Simulation summary

| formula | symmetry | functional | volume per atom [Å³/atom] |
|---|---|---|---|
| rhombohedral MgVN2 | R-3m, rhombohedral | SevenNet-0 (machine-learned potential) | 9.7 |
| rhombohedral Co2Pt2Ni3 | R3m, rhombohedral | PBEsol | 12.1 |